DFT results

At the G0W0 from HSE06 with spin-orbit coupling level, chalcopyrite CdSnSb₂ (start: HSE06) shows a classification margin from one-shot GW of 0.04 eV and a signed inversion gap at the G0W0 level (negative when bands are inverted) of -0.04 eV.
According to r2SCAN+rVV10, YMg2O2(PO4) in Cmc21 has a ρ of 3.84 g/cm³, an energy relative to the most stable decomposition products of 115 meV/atom and an E_coh per atom of 5.97 eV/atom.